α-Al2O3 (R-3c), Sr on Al's site, charge -1, Sr relaxed off the site / r²SCAN / off-centre shift of strontium relative to the lattice site: 0.50 angstrom